DFT results

Calculations on YB6 in Pm-3m (+0.75% biaxial strain in the (111) plane) with CHGNet 0.3.0 (machine-learned potential) yield an energy difference ΔE with respect to the unstrained lattice of -0.304 meV atom⁻¹ and an average in-plane normal stress (+ tensile, − compressive) of -0.657 GPa. Calculations on trigonal Zr2SSeTe2 in P3m1, trigonal (uniaxial [1-100] strain of +2%) with PBE+D3(BJ) yield an energy difference ΔE with respect to the unstrained lattice of 2.522 meV atom⁻¹ and a uniaxial stress (+ tensile, − compressive) of 1.572 GPa. With DFT-PBE, we obtain for orthorhombic InGaSeTe in Ima2, orthorhombic ((001) biaxial strain, ε = +0.75%) an energy difference ΔE with respect to the unstrained lattice of 0.413 meV atom⁻¹ and an average in-plane normal stress (+ tensile, − compressive) of 0.345 GPa. Calculations on zinc-blende AlP (under biaxial strain of +1.6% in the (001) plane, other dimensions fixed) with PET-OMat-S (machine-learned potential) yield an energy difference ΔE with respect to the unstrained lattice of 6.002 meV atom⁻¹ and an average in-plane normal stress (+ tensile, − compressive) of 2.794 GPa. Calculations on rhombohedral NaNbO3 in R3c, rhombohedral (uniaxial [0001] strain of +1.5%) with vdW-DF2 yield an energy difference ΔE with respect to the unstrained lattice of 1.205 meV atom⁻¹ and a uniaxial stress (+ tensile, − compressive) of 2.017 GPa. With Stillinger-Weber (force field), we obtain for rhombohedral Cd5S2SeTe2 in R3m, rhombohedral ((0001) biaxial strain, ε = -2%) an energy difference ΔE with respect to the unstrained lattice of 6.856 meV atom⁻¹ and an average in-plane normal stress (+ tensile, − compressive) of -1.986 GPa. With SevenNet-l3i5 (machine-learned potential), we obtain for YScFe4 in F-43m (-1.5% biaxial strain in the (001) plane) an energy difference ΔE with respect to the unstrained lattice of 2.876 meV atom⁻¹ and an average in-plane normal stress (+ tensile, − compressive) of -2.038 GPa. Calculations on monoclinic Ga3Al2P5 in Cm, monoclinic (uniaxial [100] strain of -3%) with GFN1-xTB (tight binding) yield an energy difference ΔE with respect to the unstrained lattice of 7.497 meV atom⁻¹ and a uniaxial stress (+ tensile, − compressive) of -3.664 GPa. With GFN1-xTB (tight binding), we obtain for hexagonal GeSi3 in P-6m2, hexagonal (under biaxial strain of +1.5% in the (11-20) plane, other dimensions fixed) an energy difference ΔE with respect to the unstrained lattice of 5.777 meV atom⁻¹ and an average in-plane normal stress (+ tensile, − compressive) of 2.612 GPa. With MACE-MPA-0 (machine-learned potential), we obtain for rhombohedral Cd4ZnS3Se2 in R3m, rhombohedral ((0001) biaxial strain, ε = +2.4%) an energy difference ΔE with respect to the unstrained lattice of 7.535 meV atom⁻¹ and an average in-plane normal stress (+ tensile, − compressive) of 1.853 GPa. With PET-OMAD-S (machine-learned potential), we obtain for zinc-blende SiGe in F-43m, cubic (uniaxial [111] strain of -2%) an energy difference ΔE with respect to the unstrained lattice of 3.458 meV atom⁻¹ and a uniaxial stress (+ tensile, − compressive) of -2.710 GPa. With DFT-PBE, we obtain for hexagonal LaFe3Si2 in P6/mmm, hexagonal ((0001) biaxial strain, ε = +1.2%) (remark: doubtful) an energy difference ΔE with respect to the unstrained lattice of 2.791 meV atom⁻¹.